First-principles data

At the r2SCAN+D3(BJ) level, CIN (space group Pmmn) (remark: doubtful: it relaxed to a cell whose proportions differ from the given one's by over 8%) shows an electron effective mass of 1.12 m_e. According to LAK, CrSi2-type WAl₂ (under 6 GPa) has a density of states within about 0.2 eV of the Fermi level of 0.677 states/eV per atom. According to DD-RSH-CAM, LaLuAl₂O₆ (space group P-3m1) (under 15 GPa) has a calculated smallest direct gap of 7.281 eV. According to N12, Ga₄TeS₃ (space group Pm) (P1-ordered, unlike-pair fraction 39%) has a calculated band gap of 1.09 eV. According to r2SCAN+SOC, IrCo (space group Pm-3m) (on the lattice of IrAl) has a density of states within about 0.2 eV of the Fermi level of 0.668 states/eV per atom, a largest spin moment on one atom of 2.286 μB and a largest orbital moment on one atom, in size of 0.166 μB. At the PBEsol level, YMnNiP₂ (space group I-4m2) shows a density of states within about 0.2 eV of the Fermi level of 0.752 states/eV per atom. At the MACE-MPA-0 (machine-learned potential) level, Na₃BrI₂ (space group P1) (P1-ordered, unlike-pair fraction 50%) shows a formation energy of -1.44 eV/atom. At the PBEsol level, Ti2TaMoCo12 (space group Fmm2) (at 2.5 GPa) shows a density of states within about 0.4 eV of the Fermi level of 1.273 states/eV per atom, a spin polarisation near the Fermi level of -22.11 % and a largest spin moment on one atom of 0.736 μB. According to ωB97X, ZrS₂I₂ (space group P-1) ((001) in-plane biaxial strain of +1.5%, no out-of-plane cell relaxation) has a calculated smallest direct gap of 6.867 eV. At the LMBJ level, RbBaTeF (space group P4/nmm) shows a calculated smallest direct gap of 3.131 eV. At the PBEsol level, Fe₃GeO₄ (space group I-42m) (under 1.5 GPa) (remark: not the ground state) shows a magnetic moment of 1.50 μB/atom. At the HSE06 level, Ca₂HgC₃N₆ (space group C2/m) (at the lattice parameters of Cd₂HgC₃N₆) shows a calculated band gap of 2.93 eV.